{"compound": "Ta4SeS", "space_group": "P4mm", "method": "r2SCAN+D4", "shear modulus [GPa]": 55, "Young's modulus [GPa]": 135}
{"compound": "Ni7InAs2", "space_group": "I4/mmm", "method": "r2SCAN", "shear modulus [GPa]": 53, "Young's modulus [GPa]": 144}
{"compound": "tetragonal Er2CuCd", "space_group": "P4/mmm, #123", "method": "r2SCAN", "shear modulus [GPa]": 34, "Young's modulus [GPa]": 88}
{"compound": "rhombohedral KIrS2", "space_group": "R-3m, #166", "method": "r2SCAN+rVV10", "shear modulus [GPa]": 47, "Young's modulus [GPa]": 118}
{"compound": "tetragonal Y2Au2In", "space_group": "P4/mbm, #127", "method": "r2SCAN", "shear modulus [GPa]": 35, "Young's modulus [GPa]": 92}
{"compound": "monoclinic AgCuSnTe3", "space_group": "Cc, #9", "method": "r2SCAN+rVV10", "shear modulus [GPa]": 17, "Young's modulus [GPa]": 45}
{"compound": "E-type gadolinium disilicate", "space_group": "Pnma, #62", "method": "r2SCAN", "shear modulus [GPa]": 61, "Young's modulus [GPa]": 156}
{"compound": "monoclinic Li6Cd3In", "space_group": "P2_1/m, #11", "method": "r2SCAN", "shear modulus [GPa]": 20, "Young's modulus [GPa]": 48}